| formula | space group | functional | lowest zone-center optical phonon frequency (negative if imaginary) [cm⁻¹] |
|---|---|---|---|
| wolfram | Pm3̄n | HSE06 | 99.77 |